DFT results

Calculations on Zn₃HgCa₂O₆ (P3m1, trigonal) with r²SCAN yield a mean electron effective mass of 0.22 electron masses.
With GGA-PBEsol, we obtain for Cu₂RbCsBrCl₃ (Cm, monoclinic) a volume of 27.3 Å³ per atom.
Calculations on Zn₂CaP₂ (P3̄m1, trigonal) with RS-DDH yield a calculated smallest direct gap of 1.692 eV.
With PET-OMat-S (machine-learned potential), we obtain for Na2Li2SSe (P4mm) (remark: without LO-TO splitting) a highest zone-center phonon frequency of 413 cm⁻¹.